Computed values

* TaAgS3 (Cmcm), T = 300 K: DFT (r2SCAN) cubic-to-harmonic force ratio in percent at classical thermal displacements 14, Γ_4ph as a percentage of Γ_total for heat-carrying phonons 23, Wigner coherence term as a percentage of total κL 4